Simulation summary

Q: What does RPBE + defect scattering theory give for Al2Y in Fd-3m (remark: not checked against measurements; this defect holds the excess only above a site fraction of about 1e-11 at 400 °C)?
A: The residual resistivity per at.% of excess Y (dilute limit, with Y on Al's site as the compensating defect) is 49.1 μΩ cm.

Q: What does PBEsol + defect scattering theory give for YSi in Cmcm (remark: not checked against measurements; it's magnetic in only some functionals)?
A: The residual resistivity per at.% of excess Y (dilute limit, with Si vacancy as the compensating defect) is 129 μΩ cm.